Computed values

| Compound | Symmetry | System | Functional | Remark | Result |
|---|---|---|---|---|---|
| GeSi3C3Sn | #156 | (11-20) facet, d_slab = 6.8 Å | GGA-PBE | - | work function Φ 4.49 eV |
| BaSc2HfO6 | #26 | - | MACE-MPA-0 (machine-learned potential) | - | volume 13.0 Å^3/atom |
| PdIn2 | #139 | (010) facet, d_slab = 3.7 Å | GGA-PBEsol | - | work function Φ 3.82 eV |
| SnGeSe2 | P21/m | sheet, 1 layer | rev-vdW-DF2 | doubtful | cleavage energy 0.45 J/m2 |
| ordered TaAs0.5P0.5 | #44 | Hf on the Ta site (HfTa) (next to 2 As and 4 P), site fraction 1/18 | r²SCAN | - | N(E) within ~0.4 eV of EF 0.191 states/eV per atom |
| RuAl2 | #139 | - | PET-OMAD-S (machine-learned potential) | - | E_form -0.66 eV atom⁻¹ |
| In2Ga2P3As | #38 | - | GW (G0W0@PBE) | - | calculated bandgap energy 1.25 eV |
| CaInAl2As | #156 | Zn on the Al site (ZnAl) (4-fold site), site fraction 1/12 | LDA | doubtful: it includes the strain energy of another functional's geometry | substitutional energy 0.09 eV |